## Sc₂CoGa [P4/mmm, tetragonal]
HSE06 results
net magnetic moment: 0.3 μB per atom

## Gd₂WO₆ [I4̄2m, tetragonal]
HSE06 results
net magnetic moment: 1.6 μB per atom

## FeCo₄Pd₈ [C2/m, monoclinic], at 8 GPa
HSE06 results
net magnetic moment: 1.1 μB per atom

## FePt₂Ni [P4/mmm, tetragonal], +4.5% shear strain between [110] and [001]
HSE06 results
remark: doubtful: the cells may be in different spin or electronic states, so their differences needn't come from the stated change
net magnetic moment: 1.4 μB per atom

## Rb₂LiCrI₆ [P3̄m1, trigonal]
AM05 results
net magnetic moment: 0.3 μB per atom

## Fe₄Co₄PtNi [Amm2, orthorhombic], at 5 GPa
PBEsol results
net magnetic moment: 1.7 μB per atom

## TaNi₇ [Fm3̄m, cubic]
PBEsol results
net magnetic moment: 0.1 μB per atom

## Co4PdNi [P-6m2]
HSE06 results
net magnetic moment: 1.6 μB per atom

## Cu₄FeSi₂S₇ [C2, monoclinic]
TASK results
remark: not the ground state
net magnetic moment: 0.3 μB per atom

## CoMn [P3m1, trigonal], -2.4% biaxial strain in the (10-10) plane
PBEsol results
net magnetic moment: 0.5 μB per atom

## HfCr₄Al₃ [P4/mmm, tetragonal]
PBEsol results
net magnetic moment: 1.2 μB per atom

## TiAl₅TaFe₂ [Cm, monoclinic]
PBEsol results
net magnetic moment: 0.1 μB per atom

## MnPdP [Pmmn], spins up-down-up-down
r²SCAN results
net magnetic moment: 0.0 μB per atom

## CrCo₄Ga₃ [P4/mmm, tetragonal], at 16 GPa
PBEsol results
net magnetic moment: 0.4 μB per atom
experiment: CoCr0.25Ga0.75 (alloy) at ambient pressure: saturation moment per atom = 0.35 μB (0 K, quenched, bulk magnetic measurements)

## VTe₂ [P6₃mc, hexagonal], +2.25% biaxial strain in the (0001) plane
r2SCAN+SOC results
net magnetic moment: 0.4 μB per atom

## CaFe₂BiO₆ [R3, rhombohedral], spins alternating (0001) planes
r²SCAN results
net magnetic moment: 0.1 μB per atom

## CuFe₂IO₆ [R3, rhombohedral]
PBEsol results
remark: not the ground state
net magnetic moment: 1.0 μB per atom

## Na₃CrH₆ [C2/m, monoclinic], -1.5% biaxial strain in the (001) plane
r²SCAN results
net magnetic moment: 0.3 μB per atom

## Fe₂Te₃ [R3̄, rhombohedral]
HSE06 results
net magnetic moment: 0.7 μB per atom

## GdAgOSe [P4/nmm, tetragonal], on the lattice of LaAgOSe
r²SCAN results
net magnetic moment: 1.8 μB per atom

## Ba₃NiO₄ [R3̄c, rhombohedral]
HSEsol results
net magnetic moment: 0.2 μB per atom

## ScPt₂Co [P4/mmm, tetragonal]
r²SCAN results
net magnetic moment: 0.4 μB per atom

## RbCuInF₆ [P312, trigonal]
HLE17 results
net magnetic moment: 0.1 μB per atom

## Mg₂Mn₄Se₄TeS [Cm, monoclinic]
r²SCAN results
net magnetic moment: 1.7 μB per atom